CsVMo2O8 (P-3m1) was studied in r2SCAN, where its largest spin moment on one atom equals 1.686 μB.

the zinc indium manganese oxide Zn₂InMn₃O₈ (R-3m, #166) was studied in r2SCAN, where its largest spin moment on one atom equals 3.800 μB.